Computed values

[DFT (PBE)] La2NiIn5Ga5 [I-4m2], +0.8% biaxial strain in the (001) plane: volume = 24 Å³/atom